Calculated properties

Q: What does RPBE on rescaled rev-vdW-DF2 geometries give for Mg in place of one Ru atom 0.7 Å below the Ru(10-10) surface (remark: the same calculation in rev-vdW-DF2 missed its lab check on pure metals)?
A: The substitution energy (Mg taken from solid Mg, Ru returned to solid Ru) is -0.39 eV and the segregation energy (from the like site 4.6 Å deep, negative if this site is favored) is -1.00 eV.

Q: What does r2SCAN+rVV10 on rescaled rev-vdW-DF2 geometries give for one I atom filling a single Si vacancy 0.6 Å beneath the Co/Si-terminated (100) facet of CoSi (I displaced from the lattice site after relaxation) (remark: the same calculation in rev-vdW-DF2 missed its lab check on pure metals; the slab may have a lower magnetic state; the clean slab may be magnetic)?
A: The substitution energy (I taken from gaseous HI minus ½ H2, Si returned to solid Si) is 0.56 eV.

Q: What does RPBE on rescaled rev-vdW-DF2 geometries give for substitutional B at the Cu site 1.0 Å below the Al-terminated θ-CuAl2(001) surface (remark: the same calculation in rev-vdW-DF2 missed its lab check on pure metals)?
A: The substitution energy (B taken from gaseous BH3 minus 3/2 H2, Cu returned to solid Cu) is 0.29 eV and the segregation energy (from the like site 3.5 Å deep, negative if this site is favored) is -0.40 eV.

Task: estimate the RPBE on rescaled rev-vdW-DF2 geometries result for silicon incorporated at one aluminum lattice site in the surface plane of Al-terminated gamma-phase TiAl(110) (hkl relative to the axes of the 4-atom unit cell) (remark: the same calculation in rev-vdW-DF2 missed its lab check on pure metals).
Answer: substitution energy (Si taken from solid Si, Al returned to solid Al) -0.41 eV and segregation energy (from the like site 5.5 Å deep, negative if this site is favored) -0.12 eV